Simulation summary

Au [Fm-3m, cubic], (111) surface plane, 11.8 Å film; PBEsol; surface energy: 1.0 J/m2; vs lab value: Au (fcc, Fm-3m): mean surface energy = 1.4 J/m² (solid surface tension)
KAlMo2O8 [P-3m1, trigonal], (10-10) surface plane, 9.7 Å film; LDA (remark: doubtful: it includes the strain energy of another functional's geometry); surface energy: 2.2 J/m2
Pd2SnGe [Pmn21, orthorhombic], (100) surface plane, 5.4 Å film; PBE (remark: doubtful: it includes the strain energy of another functional's geometry); surface energy: 1.0 J/m2
Mn3Sn [P63/mmc], (0001) surface, 6.4 Å film; PBE (remark: doubtful: it includes the strain energy of another functional's geometry); surface energy: 1.4 J/m2
Al2Pd3 [I4/mmm], (110) surface, 4.4 Å film; PET-OMat-S (machine-learned potential); surface energy: 1.2 J/m2
β-GaAlO3 [C2/m], (001) surface, 5.6 Å film; PBE+D4 (remark: doubtful: it includes the strain energy of another functional's geometry); surface energy: 2.2 J/m2
Cd5S2Se2Te [I-4m2, tetragonal], (100) surface plane, 8.6 Å film; MACE-MPA-0 (machine-learned potential); surface energy: 0.2 J/m2
orthorhombic IrSi, (001) surface plane, 9.5 Å film; PBE; surface energy: 2.1 J/m2
half-Heusler HfNiSn [F-43m], (110) surface, 6.5 Å film; PW91 (remark: doubtful: it includes the strain energy of another functional's geometry); surface energy: 2.0 J/m2
Ta2O5 [Cmmm], (010) surface, 19.5 Å film; PBEsol; surface energy: 0.8 J/m2
cinnabar HgTe [P3121, trigonal], (10-10) surface plane, 9.6 Å film; PBEsol+D3(BJ) (remark: doubtful: it includes the strain energy of another functional's geometry); surface energy: 0.7 J/m2
TaW2Mo2 [Fmm2, orthorhombic], (010) surface plane, 9.1 Å film; EAM (force field); surface energy: 2.3 J/m2